DFT results

Compound	Space group	Case	Functional	Net moment [μB per atom]
ThCr2Ge2	I4/mmm	at 2.5 GPa	GGA-PBEsol	0.00
MgLa2FeO6	C2/m	-	WC	0.20